Computed values

| Crystal | Space group | Case | Theory | Result |
|---|---|---|---|---|
| NiCu4 intermetallic | I4/m, No. 87 | using the PdCu4 cell parameters | DFT (PBEsol) | lowest zone-center optical phonon frequency (negative if imaginary) 142.9 cm-1 |
| TiHf3CN2 | I4mm, No. 107 | - | HSE06 hybrid DFT | computed E_gap 0.00 eV |